Relaxed structures from a DFT study of these cases:
- a layer of atomic O on the Ru(10-10) surface; 4.3 O atoms/nm²
- subsurface interstitial O under the Ru(10-10) surface
- inward diffusion of O at the Ru(10-10) surface
- outward diffusion of O at the Ru(10-10) surface
- the transition state for diffusion of O into the Ru(10-10) surface

They can include metastable forms, forms that only their symmetry keeps from distorting, and reference structures, such as a clean host or a free molecule. Many lattices were held, and may come from another functional. Learned potentials proposed many of the starting structures, and made any amorphous part.

A slab (3 O and 60 Ru atoms), relaxed in rev-vdW-DF2 with the first 18 atoms held:
63
Lattice="8.127 0 0 0 8.5463 0 0 0 23.7" pbc="T T F"
Ru 1.355 1.068 5.5
Ru 4.064 1.068 5.5
Ru 6.772 1.068 5.5
Ru 1.355 5.341 5.5
Ru 4.064 5.341 5.5
Ru 6.772 5.341 5.5
Ru 0 3.205 6.282
Ru 2.709 3.205 6.282
Ru 5.418 3.205 6.282
Ru 0 7.478 6.282
Ru 2.709 7.478 6.282
Ru 5.418 7.478 6.282
Ru 0 1.068 7.846
Ru 2.709 1.068 7.846
Ru 5.418 1.068 7.846
Ru 0 5.341 7.846
Ru 2.709 5.341 7.846
Ru 5.418 5.341 7.846
Ru 1.355 3.203 8.598
Ru 4.063 3.203 8.596
Ru 6.773 3.202 8.595
Ru 1.355 7.479 8.598
Ru 4.063 7.478 8.599
Ru 6.772 7.477 8.596
Ru 1.361 1.069 10.19
Ru 4.058 1.064 10.194
Ru 6.778 1.067 10.179
Ru 1.353 5.34 10.18
Ru 4.057 5.344 10.178
Ru 6.779 5.343 10.177
Ru 0.004 3.208 10.945
Ru 5.418 3.209 10.947
Ru 5.412 7.478 10.944
Ru 2.709 3.203 10.968
Ru 0.007 7.482 10.959
Ru 2.704 7.479 10.971
Ru 0.003 1.065 12.546
Ru 5.431 1.081 12.525
Ru 0.004 5.35 12.532
Ru 5.409 5.346 12.537
Ru 2.711 1.056 12.566
Ru 2.705 5.326 12.556
Ru 1.352 3.168 13.306
Ru 4.074 3.194 13.268
Ru 6.77 3.199 13.288
Ru 1.346 7.497 13.318
Ru 4.064 7.474 13.317
Ru 6.768 7.493 13.279
Ru 6.776 1.087 14.848
Ru 1.334 5.326 14.827
Ru 6.785 5.361 14.833
Ru 4.074 1.049 14.904
Ru 4.081 5.345 14.852
Ru 1.424 1.076 15.079
Ru 8.073 3.244 15.538
Ru 5.448 7.508 15.541
Ru 5.511 3.215 15.599
Ru 2.722 3.277 15.561
Ru 2.716 7.353 15.618
Ru 7.984 7.41 15.603
O 2.876 1.535 16.456
O 4.163 4.278 16.603
O 1.251 8.169 16.684

A slab (3 O and 60 Ru atoms), relaxed in rev-vdW-DF2 with the first 18 atoms held:
63
Lattice="8.127 0 0 0 8.5463 0 0 0 23.7" pbc="T T F"
Ru 1.355 1.068 5.5
Ru 4.064 1.068 5.5
Ru 6.772 1.068 5.5
Ru 1.355 5.341 5.5
Ru 4.064 5.341 5.5
Ru 6.772 5.341 5.5
Ru 0 3.205 6.282
Ru 2.709 3.205 6.282
Ru 5.418 3.205 6.282
Ru 0 7.478 6.282
Ru 2.709 7.478 6.282
Ru 5.418 7.478 6.282
Ru 0 1.068 7.846
Ru 2.709 1.068 7.846
Ru 5.418 1.068 7.846
Ru 0 5.341 7.846
Ru 2.709 5.341 7.846
Ru 5.418 5.341 7.846
Ru 1.36 3.205 8.596
Ru 4.062 3.204 8.608
Ru 6.769 3.206 8.596
Ru 1.372 7.475 8.593
Ru 4.064 7.471 8.605
Ru 6.757 7.473 8.593
Ru 1.391 1.083 10.167
Ru 4.064 1.072 10.201
Ru 6.739 1.083 10.164
Ru 1.355 5.312 10.186
Ru 4.061 5.341 10.204
Ru 6.775 5.314 10.187
Ru -0.001 7.592 10.766
Ru 0.002 3.128 10.91
Ru 2.714 3.202 10.992
Ru 5.411 3.203 10.979
Ru 2.711 7.468 10.993
Ru 5.415 7.464 10.984
O 0.009 6.847 12.522
Ru 0.009 1.066 12.589
Ru 2.738 1.076 12.588
Ru 5.396 1.081 12.569
Ru 0.005 4.961 12.578
Ru 2.715 5.325 12.587
Ru 5.419 5.312 12.581
Ru 4.065 3.215 13.315
Ru 4.068 7.49 13.33
Ru 1.425 3.106 13.418
Ru 6.704 3.125 13.394
Ru 1.523 7.569 13.448
Ru 6.617 7.571 13.442
Ru 4.088 1.088 14.937
Ru 1.34 5.293 14.887
Ru 6.765 5.314 14.907
Ru 4.073 5.354 14.893
Ru 1.326 1.06 15.008
Ru 6.778 1.086 14.953
Ru 8.098 3.207 15.622
Ru 5.453 7.444 15.629
Ru 5.424 3.205 15.686
Ru 2.75 3.259 15.657
Ru 2.704 7.437 15.675
Ru 8.113 7.455 15.683
O 4.044 2.122 16.694
O 1.38 8.499 16.736

A slab (3 O and 60 Ru atoms), relaxed in rev-vdW-DF2 with the first 18 atoms held:
63
Lattice="8.127 0 0 0 8.5463 0 0 0 23.7" pbc="T T F"
Ru 1.355 1.068 5.5
Ru 4.064 1.068 5.5
Ru 6.772 1.068 5.5
Ru 1.355 5.341 5.5
Ru 4.064 5.341 5.5
Ru 6.772 5.341 5.5
Ru 0 3.205 6.282
Ru 2.709 3.205 6.282
Ru 5.418 3.205 6.282
Ru 0 7.478 6.282
Ru 2.709 7.478 6.282
Ru 5.418 7.478 6.282
Ru 0 1.068 7.846
Ru 2.709 1.068 7.846
Ru 5.418 1.068 7.846
Ru 0 5.341 7.846
Ru 2.709 5.341 7.846
Ru 5.418 5.341 7.846
Ru 1.355 3.194 8.6
Ru 4.065 3.2 8.597
Ru 6.77 3.201 8.598
Ru 1.356 7.488 8.559
Ru 4.065 7.477 8.605
Ru 6.767 7.475 8.607
Ru 1.357 5.293 10.111
Ru 1.356 1.078 10.194
Ru 4.075 1.101 10.196
Ru 6.764 1.1 10.192
Ru 4.086 5.316 10.186
Ru 6.752 5.311 10.188
Ru 2.869 7.532 10.882
Ru 7.972 7.532 10.871
Ru 2.713 3.194 10.995
Ru 5.419 3.205 10.994
Ru 8.126 3.193 10.981
Ru 5.421 7.469 10.976
O 1.355 6.702 11.836
Ru 0.012 1.054 12.603
Ru 2.707 1.062 12.619
Ru 5.42 1.074 12.582
Ru 2.771 5.293 12.642
Ru 5.418 5.333 12.588
Ru 8.066 5.279 12.638
Ru 4.068 3.2 13.334
Ru 1.362 3.169 13.374
Ru 6.763 3.186 13.352
Ru 4.085 7.512 13.4
Ru 6.751 7.481 13.364
Ru 1.347 7.512 13.612
Ru 4.096 1.094 14.936
Ru 6.762 1.07 14.901
Ru 6.779 5.347 14.928
Ru 4.085 5.358 14.902
Ru 1.336 1.104 14.973
Ru 1.34 5.272 14.964
Ru 8.078 3.212 15.623
Ru 5.45 7.458 15.61
Ru 5.437 3.199 15.672
Ru 2.745 3.253 15.656
Ru 2.727 7.427 15.701
Ru 8.099 7.503 15.731
O 4.059 2.128 16.691
O 1.395 8.543 16.722
